Compound; System; Theory; Remark; Result
clean α-quartz SiO₂(0001) terminated with Si–O–Si bridges; reaction SiH(NMe2)3 → SiH(NMe2)2* + NMe2* (dissociative adsorption), cell area 1.44 nm²; r2SCAN+rVV10; charges from the smooth valence density; total Bader charge of the atoms that came from the gas, at the transition state 0.17 e
clean AlN(11-20); "reaction GeH4(g) → GeH3* + H* (dissociative adsorption; GeH3 goes to the N atom and H to the Al atom) at two bonded surface atoms (bare Al and bare N), 1.07 nm² cell"; r2SCAN+rVV10; charges from the smooth valence density; "total Bader charge of the atoms that came from the gas, at the transition state -0.20 e; Bader net charge of the atoms supplied by the gas, with the products adsorbed -0.31 e"